First-principles data

Formula & Theory & Remark & Electron injection barrier [eV] & Hole injection barrier [eV] \\
\hline
interface between Pt2Si and BeTe(001) & r2SCAN with HSE06 band edges & this method failed a lab check: a barrier's change between two contacts on one III–V crystal; this method failed a lab check: a barrier's change between two nitrides or other such compounds on Si or Ge & 1.67 & 0.74 \\
interface between Ti3Au and GaAs(110) & r2SCAN with HSE06 band edges & this method failed its lab check & 0.57 & 0.65 \\
tetragonal YSi2(101) deposited on triclinic HfZrO4(110) [baddeleyite (110)] & r2SCAN+rVV10 with HSE06 band edges & this method failed a lab check: a barrier's change between two metals on one substrate & 1.11 & 4.25 \\
interface between Zr5Si3 and Si(001) & r2SCAN with HSE06 band edges & this method failed its lab check & 0.28 & 0.84 \\
interface between Zr3Ga2 and H-terminated diamond(001) & r2SCAN with HSE06 band edges & this method failed its lab check & 4.51 & 0.79 \\
Cmcm TaB(010) on C2/c Ta2O5(111) & r2SCAN+rVV10 with HSE06 band edges & this method failed a lab check: a barrier's change between two metals on one substrate & 0.72 & 3.96 \\
MAX-phase V2GaC(0001) deposited on rhombohedral RbLuSe2(10-14) & r2SCAN+rVV10 with HSE06 band edges & this method failed a lab check: a barrier's change between two metals on one substrate & 0.16 & 2.50 \\
interface between PtSi and Si(111), with interfacial Ti & r2SCAN with HSE06 band edges & this method failed its lab check & 0.51 & 0.61 \\